DFT results

1. IrAl [No. 221], P bound to the Ir vacancy, P adjacent to 8 Al and 6 Ir: DFT-r2SCAN (remark: the real crystal is probably full of vacancies, unlike this ideal one) vibrational energy ħω of P in the fixed host (lowest of three modes) 26 meV, vibrational energy ħω of P in the fixed host (middle of three modes) 26 meV, vibrational energy ħω of P in the fixed host (highest of three modes) 26 meV